DFT results

SiH3 precursor or reactant on an unpassivated cubic TaN (100) surface, distorted, coverage 0.65 × 10¹⁴ cm⁻², molecular state
functional: vdW-DF2
remark: the thin slab distorts; the surface is metastable, as it has a lower form; at best metastable, as a reacted form is lower in r2SCAN+rVV10
shortest adsorbate–surface Si–Ta distance: 2.65 Å